DFT results

Calculations on N on O's site next to Zr on La's site in hexagonal La2O3 in P-3m1 (charge +3, spin 1/2, on the O site with 4 La at a mean 2.39 Å, about C1 symmetry) with HSE06 hybrid DFT yield a net spin on all the La atoms of 0.03 electrons, a net spin on all the N atoms of 0.68 electrons, a net spin on all the O atoms of 0.30 electrons and a net spin on all the Zr atoms of 0.00 electrons.